First-principles data

a Si dangling bond (backed by two N and one O) near the interface of Si2N2O on Si(001), 3.5 Å into the amorphous Si2N2O from interface 1, total charge +1, reaction: among the atoms of Si-H + H on an anion, a step that breaks O-H and forms H-H | hybrid DFT (HSE06) (remark: one path at one site in one model; a more direct path may be much lower; the H2 is bound to the site; the end is hardly a minimum; not checked against measurements) | activation energy for the reverse reaction, E_a,r: 0.00 eV
O vacancy in the vicinity of the a-InGaZnO4/a-Al2O3 interface, 0.6 Å into the amorphous Al2O3 from interface 1, total charge 0, reaction: the O vacancy + H2 → 2 H on its cations | HISS (remark: one path at one site in one model; an end point may not be fully relaxed; may include a change elsewhere in the stack; its electrons have left the vacancy; not checked against measurements) | activation energy for the reverse reaction, E_a,r: 0.88 eV
Ru(0001) with 6.0 Cl per nm² on its terrace, etch step *RuOCl + *Cl → RuOCl2(g) (the Ru is an adatom, and takes Cl from the terrace), 1.01 nm² cell | rev-vdW-DF2//r2SCAN+rVV10 (remark: not checked against measurements; a higher saddle may lie on the way; the saddle may be that of another motion) | E_a,rev (from the adsorbed products): 0.30 eV
Si0.5Ge0.5(100)-(2×1) surface, each dimer atom capped by one Cl, etch step (*Ge)(*Si)SiCl2 + HCl(g) → (*Si)SiCl3 + *GeH (HCl breaking the Si-Ge back bond; once the site has reacted with 1 Cl2), 1.22 nm² cell | HSE06-D3(BJ)//r2SCAN+rVV10 with a ωB97M-V cluster correction (remark: r2SCAN+rVV10 missed its lab check on barriers; a lower path may exist; includes the strain of a crowded layer; one random arrangement of the alloy; other bonds change too) | backward reaction barrier: 1.54 eV
bare wurtzite ZnO(10-10), ligand transfer O* + Hhfac → O-H* + hfac*, which hands hfac to a top Zn atom (originally bonded to 3 O), 1.34 nm² cell | ωB97M-V//r2SCAN+rVV10 (remark: not checked against measurements; a higher saddle may lie on the way; a lower path may exist; the saddle covers only a later part of the step; the saddle covers only part of the step; the saddle may be that of another motion) | backward reaction barrier: 0.27 eV
Si(100)-(2×1), with one H on each dimer atom, etch step (*Si)SiBr3 + HBr(g) → *SiH + SiBr4(g) (HBr breaking the last Si-Si back bond; once the site has reacted with 2 HBr), 1.18 nm² cell | RPBE//r2SCAN+rVV10 (remark: r2SCAN+rVV10 missed its lab check on barriers; a lower path may exist; may include the relief of strain in an etched pit) | reverse barrier height measured from the adsorbed product state: 3.67 eV
Si dangling bond back-bonded to three Si atoms near the SiO2/Si(001) interface, 0.7 Å into the Si from interface 2, total charge 0, reaction: Si• + H2 → Si-H + H | HISS (remark: one path at one site in one model; the released atom ends up bonded, not free; an end point may not be fully relaxed; more than one step, with one saddle converged; the path dips below its end; the same calculation in HSE06 missed its lab check) | activation energy for the reverse reaction, E_a,r: 1.01 eV
SiO2 on Si0.75Ge0.25(110) pseudomorphic to Si, Si dangling bond (backed by three Si, a centre of the Pb family) near the interface, 0.7 Å into the Si0.75Ge0.25 from interface 2, total charge +1, reaction: Si-H → bare Si + H in a nearby bond | hybrid DFT (HSE06) (remark: one path at one site in one model; may include a change elsewhere in the stack; this method missed its lab check) | activation energy for the reverse reaction, E_a,r: 0.68 eV
aminated monoclinic HfO2(001), with 3.8 bridging NH2 and 3.8 bridging OH per nm², etch step *Hf + *OH + HCl(g) + H2O(g) → *Hf-Cl + H2O(g) + H2O(g) (HCl turning OH into H2O, with H2O as the proton's relay), 1.06 nm² cell | RPBE//r2SCAN+rVV10 (remark: not checked against measurements; a barrierless path may exist; other bonds change too; the surface is metastable, as it has a lower form) | E_a,rev (from the adsorbed products): 0.96 eV | overall barrier including desorption (largest rise from any state to a later one): 1.18 eV
β-Si3N4(10-10) with 4.5 NH2 and 4.5 NH per nm², etch step (*N)3Si(NH2) + HF(g) + HF(g) → (*N)2SiF(NH2) + *NH + HF(g) (HF breaking the Si-N back bond, with a second HF as the proton's relay), 1.32 nm² cell | HSE06-D3(BJ)//r2SCAN+rVV10 with a ωB97M-V cluster correction (remark: r2SCAN+rVV10 missed its lab check on barriers; a higher saddle may lie on the way; a lower path may exist; the saddle covers only a later part of the step; the saddle covers only part of the step) | reverse barrier height measured from the adsorbed product state: 1.55 eV
ZrO2(-111) (monoclinic phase, bare surface), etch step *OH + *OH → *O + H2O(g) (H2O forming from OH and a neighbouring OH; once the site has reacted with 2 HBr), 1.33 nm² cell | HSE06-D3(BJ)//r2SCAN+rVV10 (remark: not checked against measurements; a higher saddle may lie on the way; the initial surface may have a lower form; the saddle covers only a later part of the step; the saddle covers only part of the step) | E_a,rev (from the adsorbed products): 0.40 eV
O vacancy near the interface between amorphous Al2O3 and bixbyite In2O3(001), Al2O3 on top, 7.3 Å into the bixbyite In2O3 from interface 1, total charge 0, reaction: the O vacancy + H2 → 2 H on its cations | r2SCAN+rVV10 (remark: one path at one site in one model; an end point may not be fully relaxed; may include a change elsewhere in the stack; not checked against measurements) | activation energy for the reverse reaction, E_a,r: 1.34 eV
bare TiO2-terminated tetragonal SrTiO3(001), etch step *TiF2 + HF(g) → *TiF2-F + H (on 1 O) (HF splitting its H-F bond; once the site has reacted with 2 HF), 1.21 nm² cell | HSE06-D3(BJ)//r2SCAN+rVV10 (remark: not checked against measurements; a barrierless path may exist; a lower path may exist; other bonds change too; the product isn't quite the equation's; the reference surface relaxed to a lower form) | backward reaction barrier: 1.51 eV
near-interface Si dangling bond with two C and one N back-bonds at nitrided SiO2 on 4H-SiC(11-20), 0.6 Å into the 4H-SiC from interface 1, total charge 0, reaction: Si• + HF → Si-F + H | HISS (remark: one path at one site in one model; the products have a lower arrangement; not checked against measurements) | activation energy for the reverse reaction, E_a,r: 1.26 eV | ΔE = E_final − E_initial: -0.34 eV
a Si dangling bond (backed by two Si and one Ge) near the interface of HfO2/SiO2 on Si0.75Ge0.25(001) strained to Si, 0.4 Å into the Si0.75Ge0.25 from interface 1, the upper (001) face of Si0.75Ge0.25 against SiO2, total charge 0, reaction: Si-H → bare Si + H in a nearby bond | DFT (r2SCAN) (remark: one path at one site in one model; the products have a lower arrangement; the same calculation in HSE06 missed its lab check) | activation energy for the reverse reaction, E_a,r: 0.61 eV | ΔE = E_final − E_initial: 1.84 eV
GaN(0001), with three Cl for every four top Ga atoms, etch step *GaCl2 + *N + HF(g) + HF(g) → *GaCl2-F + *N-H + HF(g) (HF splitting its H-F bond over GaCl2 and N, with a second HF as the proton's relay), 1.05 nm² cell | rev-vdW-DF2//r2SCAN+rVV10 (remark: not checked against measurements; a higher saddle may lie on the way; other bonds change too; the polar slab has an unscreened field; the product isn't quite the equation's; the saddle covers only a later part of the step; the saddle covers only part of the step) | reverse barrier from an intermediate: 0.72 eV
normal O site near the interface of an amorphous HfO2 film on amorphous In2O3, 0.5 Å into the amorphous In2O3 from interface 2, total charge +1, reaction: O-H → H on another O, sought towards the channel's middle | HISS (remark: one path at one site in one model; the products have a lower arrangement; not checked against measurements) | activation energy for the reverse reaction, E_a,r: 0.20 eV | ΔE = E_final − E_initial: 0.28 eV
GaAs(110), with one OH on each top Ga and one H on each top As, etch step *Ga + *OH + HI(g) → *Ga-I + H2O(g) (HI turning OH into H2O), 1.35 nm² cell | ωB97M-V//r2SCAN+rVV10 (remark: not checked against measurements; a higher saddle may lie on the way; the saddle covers only a later part of the step; the saddle covers only part of the step; the surface is metastable, as it has a lower form) | E_a,rev (from the adsorbed products): 0.68 eV
otherwise H-covered Ge(001)-2×1, reaction Ge2H6(g) → GeH3* + GeH3* (dissociative adsorption) at the two atoms of one dimer (bare Ge and bare Ge), 2.56 nm² cell | r2SCAN+rVV10 (remark: this method missed its lab check on barriers; other bonds change too; the product isn't quite the equation's) | backward reaction barrier: 0.99 eV
dangling bond on a silicon atom with two Si and one O nearest neighbors, in the vicinity of the interface of the Si(001)/SiO2/HfO2 stack, 0.6 Å into the Si from interface 1, the upper (001) face of Si against SiO2, total charge 0, reaction: Si-H → bare Si + H on a nearby anion | HISS (remark: one path at one site in one model; the products have a lower arrangement; the same calculation in HSE06 missed its lab check) | activation energy for the reverse reaction, E_a,r: 0.10 eV | ΔE = E_final − E_initial: 3.42 eV
bare rutile SnO2(110), reaction SiMe3(NMe2) → SiMe3* + NMe2* (dissociative adsorption), 1.29 nm² cell | rev-vdW-DF2//r2SCAN+rVV10 (remark: r2SCAN+rVV10 missed its lab check on barriers; a spin crossing wasn't calculated; charge probably enters the slab's conduction band, so it's sensitive to the k-mesh and method; sensitive to the slab's thickness; the path was followed in a higher electronic state) | backward reaction barrier: 1.80 eV
bare RuAl(110), etch step CCl4(g) → CCl3 (on 1 Ru) + Cl (on 1 Ru), where the CCl3 is held only through its Cl, with no bond from its C to the surface (CCl4 breaking its C-Cl bond), 1.00 nm² cell | RPBE//r2SCAN+rVV10 (remark: not checked against measurements; a far lower form of the product probably exists; its electronic state is in doubt; r2SCAN+rVV10's magnetism here may be an artefact; the product is barely a minimum) | backward reaction barrier: -0.02 eV
amorphous SiO2 with 4.1 F per nm², etch step (*O)2SiF2 + F(g) → (*O)SiF3 + *O• (F• breaking the Si-O back bond, from the Si side), at a site where one Si atom starts bonded to F at 1.56, F at 1.58, O at 1.60, O at 1.61 Å, 1.45 nm² cell | HSE06-D3(BJ)//r2SCAN+rVV10 with a ωB97M-V cluster correction (remark: r2SCAN+rVV10 missed its lab check on barriers; one patch of a glass that a learned potential made; one site of one small amorphous model; semilocal DFT tends to lower or remove radicals' barriers; the saddle covers only a later part of the step; the saddle covers only part of the step; the surface is metastable, as it has a lower form) | backward reaction barrier: 0.67 eV
O3≡Ge• dangling bond near the GeO2/Ge(001) interface, 3.7 Å into the amorphous GeO2 from interface 2, total charge 0, reaction: Ge-H + H′2 → Ge-H′ + HH′ | r2SCAN+rVV10 (remark: one path at one site in one model; the products have a lower arrangement; not checked against measurements) | activation energy for the reverse reaction, E_a,r: 2.85 eV | ΔE = E_final − E_initial: 0.28 eV